Calculated properties

a-Ge<sub>18</sub>Si<sub>14</sub>As<sub>27</sub>Te<sub>33.6</sub>Se<sub>7.4</sub> (at.%) by r2SCAN+D3 (remark: a learned potential made the glass) => per-atom formation energy 0.0372 eV atom⁻¹
a-Ge<sub>24</sub>As<sub>18</sub>Te<sub>13.9</sub>Se<sub>44.1</sub> (at.%) by r2SCAN+D3 (remark: a learned potential made the glass) => per-atom formation energy -0.0739 eV atom⁻¹
a-SiO<sub>2</sub>–Al<sub>2</sub>O<sub>3</sub>–Ta<sub>2</sub>O<sub>5</sub> (70.1 mol% SiO<sub>2</sub>, 15.6 mol% Al<sub>2</sub>O<sub>3</sub>, 14.3 mol% Ta<sub>2</sub>O<sub>5</sub>) by r²SCAN (remark: a learned potential made the glass) => per-atom formation energy -2.952 eV atom⁻¹
a-S<sub>70</sub>Si<sub>20</sub>Ge<sub>10</sub> by r2SCAN+D3 (remark: a learned potential made the glass) => per-atom formation energy -0.461 eV atom⁻¹
a-Al<sub>2</sub>O<sub>3</sub>–La<sub>2</sub>O<sub>3</sub>–Ta<sub>2</sub>O<sub>5</sub>–SiO<sub>2</sub> (52.8 mol% Al<sub>2</sub>O<sub>3</sub>, 18.9 mol% La<sub>2</sub>O<sub>3</sub>, 17 mol% Ta<sub>2</sub>O<sub>5</sub>, 11.3 mol% SiO<sub>2</sub>) by r²SCAN (remark: a learned potential made the glass) => per-atom formation energy -3.23 eV atom⁻¹
a-Al<sub>2</sub>O<sub>3</sub>–SiO<sub>2</sub>–La<sub>2</sub>O<sub>3</sub> (37.9 mol% Al<sub>2</sub>O<sub>3</sub>, 48.5 mol% SiO<sub>2</sub>, 13.6 mol% La<sub>2</sub>O<sub>3</sub>) by r²SCAN (remark: a learned potential made the glass) => per-atom formation energy -3.181 eV atom⁻¹
amorphous Sb24Ge20S56 by r2SCAN+D3 (remark: a learned potential made the glass) => per-atom formation energy -0.199 eV atom⁻¹
a-Ge<sub>35</sub>As<sub>25</sub>S<sub>40</sub> (at.%) by r2SCAN+D3 (remark: a learned potential made the glass) => per-atom formation energy -0.0994 eV atom⁻¹
amorphous As27Ge18Si15S40 by r2SCAN+D3 (remark: a learned potential made the glass) => per-atom formation energy -0.240 eV atom⁻¹
a-SiO<sub>2</sub>–Y<sub>2</sub>O<sub>3</sub>–Ta<sub>2</sub>O<sub>5</sub> (62.1 mol% SiO<sub>2</sub>, 24.8 mol% Y<sub>2</sub>O<sub>3</sub>, 13.1 mol% Ta<sub>2</sub>O<sub>5</sub>) by r²SCAN (remark: a learned potential made the glass) => per-atom formation energy -3.236 eV atom⁻¹
a-Al<sub>2</sub>O<sub>3</sub>–Y<sub>2</sub>O<sub>3</sub>–SiO<sub>2</sub>–TiO<sub>2</sub> (32.8 mol% Al<sub>2</sub>O<sub>3</sub>, 29.1 mol% Y<sub>2</sub>O<sub>3</sub>, 21.9 mol% SiO<sub>2</sub>, 16.2 mol% TiO<sub>2</sub>) by r²SCAN (remark: a learned potential made the glass) => per-atom formation energy -3.361 eV atom⁻¹
amorphous Si20Ge15Te65 by r2SCAN+D3 (remark: a learned potential made the glass) => per-atom formation energy 0.0340 eV atom⁻¹
a-MgO–SiO<sub>2</sub>–Al<sub>2</sub>O<sub>3</sub> (42.1 mol% MgO, 40.9 mol% SiO<sub>2</sub>, 17 mol% Al<sub>2</sub>O<sub>3</sub>) by r²SCAN (remark: a learned potential made the glass) => per-atom formation energy -2.982 eV atom⁻¹
amorphous Al56Si44 oxide by r²SCAN (remark: a learned potential made the glass) => per-atom formation energy -2.999 eV atom⁻¹
a-La<sub>0.41</sub>Si<sub>0.35</sub>Al<sub>0.24</sub>O<sub>1.22</sub>N<sub>0.3</sub> by r²SCAN (remark: a learned potential made the glass) => per-atom formation energy -2.915 eV atom⁻¹
a-Ge<sub>11.5</sub>As<sub>24</sub>Te<sub>26.4</sub>Se<sub>38.1</sub> (at.%) by r2SCAN+D3 (remark: a learned potential made the glass) => per-atom formation energy -0.0227 eV atom⁻¹
a-Ga<sub>15</sub>Ge<sub>35</sub>S<sub>50</sub> (at.%) by r2SCAN+D3 (remark: a learned potential made the glass) => per-atom formation energy -0.331 eV atom⁻¹
amorphous Si60Mg34Ti6 oxynitride with 28% N by r²SCAN (remark: a learned potential made the glass) => per-atom formation energy -2.37 eV atom⁻¹
a-Si<sub>11.5</sub>As<sub>24</sub>Sb<sub>11</sub>S<sub>53.5</sub> (at.%) by r2SCAN+D3 (remark: a learned potential made the glass) => per-atom formation energy -0.284 eV atom⁻¹
amorphous As40Ga10Te50 by r2SCAN+D3 (remark: a learned potential made the glass) => per-atom formation energy 0.0190 eV atom⁻¹
a-Ge<sub>11.5</sub>As<sub>24</sub>Te<sub>64.5</sub> (at.%) by r2SCAN+D3 (remark: a learned potential made the glass) => per-atom formation energy 0.0914 eV atom⁻¹
a-Al<sub>2</sub>O<sub>3</sub>–SiO<sub>2</sub>–Y<sub>2</sub>O<sub>3</sub>–TiO<sub>2</sub> (28 mol% Al<sub>2</sub>O<sub>3</sub>, 47.8 mol% SiO<sub>2</sub>, 10.4 mol% Y<sub>2</sub>O<sub>3</sub>, 13.8 mol% TiO<sub>2</sub>) by r²SCAN (remark: a learned potential made the glass) => per-atom formation energy -3.143 eV atom⁻¹
a-SiO<sub>2</sub>–La<sub>2</sub>O<sub>3</sub>–Al<sub>2</sub>O<sub>3</sub> (62.1 mol% SiO<sub>2</sub>, 24.8 mol% La<sub>2</sub>O<sub>3</sub>, 13.1 mol% Al<sub>2</sub>O<sub>3</sub>) by r²SCAN (remark: a learned potential made the glass) => per-atom formation energy -3.283 eV atom⁻¹
a-Ge<sub>19</sub>As<sub>14</sub>S<sub>67</sub> (at.%) by r2SCAN+D3 (remark: a learned potential made the glass) => per-atom formation energy -0.187 eV atom⁻¹